1. BaMgSe2 [R-3m], at 4 GPa: MACE-MPA-0 (machine-learned potential) (remark: without LO-TO splitting) maximum zone-center phonon frequency (no LO-TO splitting) 247 1/cm
2. Ge3Si5C4 [Pm], at 15 GPa: GGA-PBE cell length a 4.658 Å, length of lattice vector b 2.830 Å, unit-cell edge length c 11.26 Å, density ρ 4.553 g/cm³, mean NN distance 1.886 Å, minimum distance from Si to its nearest neighbors 1.817 Å
3. MgZnSe2 [R-3m], +2% uniaxial strain along [0001], other dimensions held: GGA-PBEsol calculated electronic band gap 0.19 eV
4. MnZn [Pm-3m]: PW91 N(E) within ~0.2 eV of EF 0.558 states/eV per atom, ⟨vF⟩ 3.433 10⁵ m/s, spin polarisation of the electronic states near the Fermi level -0.90 %, maximum local spin moment 3.014 Bohr magnetons; vs experiment: Mn0.50Zn0.50 (alloy, β1, CsCl type, Pm-3m): ordered moment = 3.4 μB (for Mn, canted, total Mn moment, neutron diffraction)
5. Fe6Ga2C [P4/mmm], -1.2% biaxial strain in the (100) plane: GGA-PBEsol volume 10.8 Å³/atom
6. HgMnS2 [P3m1]: DFT-LDA (remark: not the ground state) formation energy from the elements -0.39 eV atom⁻¹
7. YAlN2 [P4/mmm]: r2SCAN meta-GGA (remark: without LO-TO splitting) maximum zone-center phonon frequency (no LO-TO splitting) 628 1/cm
8. K2Hg3Si2S8 [C2], on the lattice of K2Hg3Ge2S8: GGA-PBEsol average electron effective mass 0.43 m0
9. In2AlSb2As [P3m1], +1.2% biaxial strain in the (0001) plane: PBE0 calculated electronic band gap 0.00 eV
10. SnGeSe2 [Pmn21]: GW (G0W0 from PBE) calculated electronic band gap 0.70 eV
11. VSnS4 [P-3m1], +1% uniaxial strain along [1-100]: PBE+D3(BJ) magnetic moment per atom 0.17 μB per atom
12. ScGeSbTe4 [R3m], -1% biaxial strain in the (0001) plane: rVV10 volume 31.1 Å³/atom
13. AgInBi [Imm2], +1% uniaxial strain along [010]: PBE+D3(BJ) N(E) within ~0.2 eV of EF 0.433 states/eV per atom, ⟨vF⟩ 9.189 10⁵ m/s, uniaxial stress (+ tensile, − compressive) 0.275 GPa
14. RbCdF3 [Pm-3m]: r2SCAN meta-GGA (remark: doubtful) hole eff. mass (directional harmonic avg.) 1.018 m0
15. Ti2TaVSi4 [Pmm2]: DFT-LDA calculated electronic band gap 0.00 eV
16. RbLi6BiO6 [R-3m]: GGA-PBE density ρ 4.566 g/cm³, mean NN distance 2.078 Å, cell length a 8.565 Å, unit-cell edge length c 7.421 Å, mean distance d_avg of the 24 nearest atoms from the Rb site 3.101 Å